Calculated properties

Formula, Case, Functional, Remark, "Energy change of the surface reaction, each species adsorbed on its own [eV]"
conversion of surface-bound CH₃CH₂I to surface-bound CH₃CHI and one H adatom on Rh(111) with acac preadsorbed at an areal density of 1.9 nm⁻², "1.57 nm² cell, acac: acetylacetonate", optB88-vdW//rev-vdW-DF2, not checked against measurements, 0.13